Calculated properties

gillespite II (FeBaSi4O10) (absolute temperature 300 K) was studied in r²SCAN+U, where its lattice thermal conductivity along the a axis equals 1.9 W/m-K, its lattice thermal conductivity along the b axis equals 2.1 W/m-K and its lattice thermal conductivity κl in the c direction equals 0.79 W/m-K. CuLi2P2O7 (#15) (absolute temperature 300 K) was studied in DFT (r2SCAN), where its lattice thermal conductivity along the a axis equals 4.3 W/m-K, its lattice thermal conductivity along the b axis equals 4.1 W/m-K and its lattice thermal conductivity κl in the c direction equals 3.8 W/m-K.